Computed values

PBE0-D3(BJ) run on gas-phase reaction V(O)H3 → V(O)H2 + H (remark: not checked against measurements) finished: BDE at 298 K = 193.8 kJ/mol, molar reaction entropy Δ_rS_m at 298 K and 1 bar = 126 J/(mol K)
r2SCAN on r2SCAN+rVV10 geometries run on amorphous Si4O5N2, reaction Si-N + HF → Si-F + H-N of one molecule with one Si-N bond, mean over 3 typical bonds (remark: barely checked against measurements; a learned potential made the glass; probably about 0.2 eV too low, to judge by coupled cluster on molecules; at some sites the attacked bond doesn't fully break; at some sites a higher saddle may lie on the way) finished: reaction barrier measured from the free molecule and the empty glass = 1.04 eV, activation energy relative to the molecule's lowest-energy state next to the bond = 1.39 eV
HSE06 ΔSCF on r2SCAN+rVV10 geometries run on hydroxylated (0001) surface of α-Al2O3 with a bridging OH density of 15.3 nm⁻², C atom (in C8H11O2Si; bonded to 3 H and O; one of 2 alike) of the adsorbed product of the step O-H* + SiPh(OMe)3 → O-SiPh(OMe)2* + MeOH, surface coverage 0.73 nm⁻² (remark: not checked against measurements; the product may have lower forms) finished: core-level C 1s binding-energy shift (relative to C bonded to 3 H and O in gaseous SiPh(OMe)3) = -0.97 eV
r²SCAN run on amorphous InGaZnO4 of low density (5.53 g/cm³), In atom (bonded to 5 O; 3.79 Å from the defect) at an O vacancy holding two H (charge 0; as two H on metals; the missing O was bonded to 1 Ga and 2 Zn; nearest metals Zn at 1.7 Å, Ga at 2.2 Å, Zn at 2.6 Å, Zn at 3.3 Å and Ga at 3.7 Å) (remark: not checked against measurements; a learned potential made the glass; includes a lasting rearrangement of the glass; with the core hole its sign may differ) finished: initial-state indium 1s core-electron binding energy minus its mean value in the film without defects = 0.11 eV, change in the atom's initial-state In 1s binding energy on introducing the defect = 0.20 eV
LDA run on perovskite-structured SrTiO3 with 1 vacancy on the Ti sublattice and 2 on the O sublattice per 4 f.u., lowest-energy configuration found, zero stress, space group Cm, pseudocubic axes with a ≤ b ≤ c (remark: the same calculation in r2SCAN+rVV10 missed its lab check; functionals disagree on whether it's polar; the cell is polar, so this may be a frozen ferroelectric's response; omits the quantum motion that keeps real SrTiO3 non-polar) finished: frequency of the soft mode polarized along a = 163 1/cm, soft-mode frequency along the b axis = 171 1/cm, soft-mode wavenumber along c = 62 1/cm, soft-mode fraction of the ionic dielectric constant along a = 0.17, b-axis soft-mode contribution normalized to the b-axis ionic dielectric constant = 0.22, relative contribution of the soft mode to the lattice dielectric constant along c = 0.49
r2SCAN-D4/SMD//B3LYP-D4 run on Si cluster model SiH2(OH)-SiH2SiH3 undergoing Si-Si oxidation by aqueous peroxyacetic acid, microsolvated by 3 additional H2O, c(etchant) = 1 mol/L, oxidation in multiple steps (remark: this method missed its lab check) finished: complexation free energy at 25 °C (reactant complex minus separated reactants) = 16.3 kJ/mol, Gibbs free energy of the first transition state (Si-O bond formation and 3 H transfers) relative to the separated reactants at 25 °C = 58.9 kJ/mol, Gibbs free energy of the intermediate (adduct) relative to the separated reactants at 25 °C = 60.3 kJ/mol, relative free energy ΔG of transition state 2 (Si–O formation with rupture of Si–Si and O–O) at 25 °C with the separated reactants taken as zero = 44.9 kJ/mol, ΔG(separated reactants → product complex) at 25 °C = -497.3 kJ/mol
r2SCAN-D4//ωB97X-D3(BJ) run on dissociation of an isolated SiH2F2 molecule into SiH2F and F⁻ upon capture of a free electron (remark: not checked against measurements) finished: minimum energy thermochemically required for the reaction at 0 K = 3.36 eV
RPBE//rev-vdW-DF2 run on Ti(C2H4)(CH3)Cl2* → Ti(CH3)Cl2* + C2H4* reaction on aluminum-terminated γ-TiAl(110) finished: reaction barrier measured from the adsorbed reactant = 0.59 eV
rev-vdW-DF2 run on H-transfer step from adsorbed CNC(CH3)NC to the Rh(111) surface, CNC(CH3)NC* → CNC(CH2)NC* + H* finished: C-H separation at the saddle point for the dissociating bond = 1.83 angstrom, absolute value of the transition-state imaginary frequency, frozen slab = 361 1/cm, total net Bader charge of the adsorbed species in the TS geometry = -0.69 e, zero-point vibrational energy correction to the forward reaction barrier = -0.19 eV
r2SCAN-D4//ωB97X-D3(BJ) run on the gas-phase ion-pair formation e⁻ + Zr(NH2)(NMe2)2 → Zr(NMe2)2⁺ + NH2⁻ + e⁻ (remark: not checked against measurements) finished: minimum energy thermochemically required for the reaction at 0 K = 9.20 eV
r²SCAN run on amorphous gallium zinc oxide with an atomic Ga:Zn ratio of 5:1, Zn atom (neighbours O at 1.93, 1.94 and 1.97 Å; nearest metal Ga at 2.95 Å; 2.34 Å from the defect) at an O vacancy (charge +1; the missing O was bonded to 2 Ga and 1 Zn; nearest metals Ga at 1.5 Å, Zn at 2.3 Å, Ga at 2.4 Å, Ga at 3.0 Å and Zn at 3.5 Å) (remark: a learned potential made the glass; this form is never the stable one in HSE06) finished: s-channel spin population in the atom's projector augmented-wave sphere = 0.007 electrons, p-projected spin density integrated over the atomic PAW sphere = 0.011 electrons, net spin of d character in the atom's projector augmented-wave sphere = 0.007 electrons
r2SCAN + T-matrix and Boltzmann transport run on zinc-blende GaP (F-43m), As on Ga's site, neutral, 1e20 defects/cm³, 300 K, relaxation-time approximation (remark: this method missed its lab check) finished: 50% accumulation frequency of the lattice thermal conductivity = 1.5 THz, phonon mean free path Λ corresponding to a normalized cumulative thermal conductivity of 50% = 140 nm
ωB97X-D3(BJ) run on gaseous InMe(OH)2, name: dihydroxo(methyl)indium finished: E_ZPE = 1.686 eV
HSE06+rVV10 on r2SCAN+rVV10 geometries run on one Pd atom on free-standing pristine monolayer 1T-ZrS2 (remark: the same calculation in r2SCAN+rVV10 missed its lab check) finished: binding strength at the deepest site, measured from the isolated atom (positive if bound) = 3.50 eV
PBEsol on HSE06 geometries run on monoclinic ZrO2 (P21/c), interstitial Zr, charge -1, spin 1/2, about C1 symmetry, nucleus: O with 4 Zr at 2.10 to 2.30 Å, 2.21 Å from the atom with the most spin finished: isotropic hyperfine parameter a for ¹⁷O = -9.21 MHz, electron–nuclear dipolar coupling constant T for ¹⁷O (A∥ = A_iso + 2T) = -3.59 MHz, ¹⁷O quadrupolar coupling constant CQ = -0.88 MHz, local spin population from Voronoi analysis = 0.047 electrons
r2SCAN + T-matrix and Boltzmann transport run on zinc-blende BP (F-43m), Ta on B's site, neutral, 2 unpaired electrons (remark: this method missed its lab check; leaves out scattering by the defect's spin or reorientation; rough, as it's largely extrapolated to long waves) finished: lattice thermal conductivity κL (300 K, 1e21 defects/cm³) = 25.1 W/m-K
RPBE//rev-vdW-DF2 run on NO adsorbed on Si-terminated tetragonal MoSi2(112), 1.24 nm² of surface per periodic cell (remark: not checked against measurements; the surface itself rearranges; at best metastable in rev-vdW-DF2; lies above a mixture of thinner and denser layers in rev-vdW-DF2) finished: mean adsorption energy per adsorbate at 8.1 per nm² (negative values mean binding) = -1.57 eV
r²SCAN run on Σ3 (112)[1-10] symmetric tilt grain boundary in rock-salt TiC finished: minimum C-C distance = 1.44 angstrom, nearest-neighbour C–Ti spacing (minimum) = 2.01 angstrom, minimum Ti-Ti distance = 2.85 angstrom
r2SCAN+rVV10 run on ScF3(100) surface at its five-coordinated site, top Sc atom (originally bonded to 5 F) carrying 1 HCOO (the surface has 1 F fewer), simulation cell with a 1.62 nm² cross-section parallel to the surface finished: Bader partial charge on the scandium atom = 2.28 e, Σq_Bader over the ligands = -0.69 e, Δz of the Sc atom (positive outward) = 0.06 angstrom, d_min(Sc–surface) = 2.01 angstrom, number of surface atoms still bonded to the Sc atom = 5
r2SCAN+rVV10 run on monoclinic (P21/c) HfO2 with Sc on 6.25% of the cation sites and compensating vacancies on 1.56% of the O sites, clamped to the polar phase's (001) plane at 0% biaxial strain, in its own lowest orientation, one quasi-random Hf30Sc2O63 cell finished: ρ = 9.844 g/cm3, effective polar phonon wavenumber = 348 1/cm
BEEF-vdW on rev-vdW-DF2 geometries run on pristine m-HfO2(-111), ordered monolayer of the phosphonic acid C6H7O3P (R-PO(OH)2 → RPO3H* + H*, R = phenyl, H* on a surface anion), Γ = 2.29 molecules nm⁻², 1/cell (remark: not checked against measurements; protons moved, so the layer isn't quite the equation's product) finished: SAM formation energy per molecule vs the unfunctionalized surface and gas-phase precursor (negative if exothermic) = -3.14 eV
r²SCAN run on interstitial H in amorphous In-Ga-Zn-O with an In:Ga:Zn atomic ratio of 2:1:3, q = -1, H attached to an O that binds Zn at 2.07 Å, In at 2.18 Å and In at 2.38 Å, with the second-nearest O 2.18 Å from H (remark: a learned potential made the glass; this method's wavenumbers just missed their lab check) finished: O-H stretching mode frequency (harmonic) = 3604 1/cm, oxygen–hydrogen bond length = 0.972 angstrom, Bader charge of the hydrogen atom = 0.56 e
HSE run on InAl7N8 (Cm), P on N's site, an ordered alloy, on the 2a site with 4 Al neighbours at a mean 1.94 Å finished: emission bandwidth at 300 K for electron capture by a center of charge +1 = 0.59 eV
ωB97M-V//r2SCAN+rVV10 run on CH3F on α-cristobalite SiO2(101) with 4.9 single silanols per nm², coverage 0.61 × 10¹⁴ cm⁻², molecular state (remark: the same calculation in r2SCAN+rVV10 missed its lab check) finished: E_ads (negative for stable adsorption) = -0.40 eV
LAK run on CsCl-type HgLu, after r2SCAN structural relaxation finished: ballistic conductance per unit area across the (001) plane = 0.546 ×10¹⁵ S/m², ballistic conductance per unit area across the (110) plane = 0.646 ×10¹⁵ S/m², ballistic conductance per unit area across the (111) plane = 0.689 ×10¹⁵ S/m²
HSE06+rVV10 on r2SCAN+rVV10 geometries run on one Li atom on free-standing pristine graphene, at 4% biaxial tension (remark: not checked against measurements) finished: energy barrier for passing through the monolayer from the landing site = 5.82 eV
r2SCAN+rVV10 run on Ca-doped monoclinic ZrO2 (P21/c) with Ca on 9.38% of cation sites and charge-compensating vacancies on 4.69% of O sites, fully relaxed Zr29Ca3O61 supercell, one special quasi-random structure finished: mean Bader net atomic charge on calcium = 1.59 e, mean Bader net atomic charge on zirconium = 2.67 e, mean Bader net atomic charge on oxygen = -1.35 e
r2SCAN+rVV10 run on ZrO2 in the tetragonal P42/nmc structure with Dy replacing 6.25% of the cations, charge-balanced by vacancies on 1.56% of the O sites, fully relaxed Zr30Dy2O63 supercell, one special quasi-random structure (remark: not checked against measurements) finished: bulk modulus (Voigt–Reuss–Hill average) = 194 GPa, Hill-averaged shear modulus = 77 GPa
r²SCAN run on H_i defect in amorphous In-Zn oxide, cation ratio In:Zn = 5:1, defect charge -1, H bridging two In at 1.93 and 2.33 Å, H to nearest O 2.63 Å (remark: a learned potential made the glass; this method's wavenumbers just missed their lab check) finished: highest-frequency H vibrational mode (harmonic) = 1215 1/cm, Bader charge of the hydrogen atom = -0.50 e
r2SCAN+rVV10 run on β-Si3N4(0001) with F and NH coverages of 6.0 and 6.0 nm⁻², etch step (*N)2(*NH)SiF + HF(g) + NH3(g) → (*N)2SiF2···*NH2 + NH3(g) (HF adding across the Si-N back bond (to *NH), with NH3 as the proton's relay), computational cell spanning 1.50 nm² in the surface plane (remark: one edge is a state of the slab's back) finished: pre-reaction highest occupied energy level of the slab with respect to vacuum = -6.26 eV, slab conduction band minimum (CBM) including surface states, relative to vacuum, before reaction = -1.67 eV, highest occupied energy level of the slab relative to vacuum after the reaction step and removal of any gaseous product = -6.47 eV, lowest unoccupied orbital energy ε_LUMO of the slab relative to E_vac (post-step, any volatile product removed) = -1.86 eV
r2SCAN-D4//ωB97X-D3(BJ) run on the gas-phase ion-pair formation e⁻ + tBuOH → CH3C(CH2)(CH3)OH⁺ (rearranged) + H⁻ + e⁻, parent molecule: tert-butanol (remark: not checked against measurements) finished: minimum energy thermochemically required for the reaction at 0 K = 9.33 eV
PBE0-D3(BJ) on r2SCAN+rVV10 geometries run on amorphous AlN, one Ne atom, at one cell's lowest site, centred 2.05 Å from the nearest atom of the undisturbed glass, closest contact Ne to N 2.55 Å (remark: not checked against measurements; a learned potential made the glass; bonds of the glass change) finished: solution energy (relative to the free gas, negative if bound) = 0.72 eV